{"formula": "amorphous InGaZnO_x (In/Ga/Zn molar ratio 3/2/1)", "case": "36 In atoms, defect-free, quenched sample 5", "xc": "r2SCAN", "remark": "not checked against measurements; a learned potential made the glass", "width (standard deviation) of the distribution of initial-state 1s shifts over indium atoms [eV]": 0.28, "minimum initial-state In 1s binding energy shift relative to the mean [eV]": -0.63, "maximum initial-state In 1s CLS (site BE minus the atoms' mean BE) [eV]": 0.51}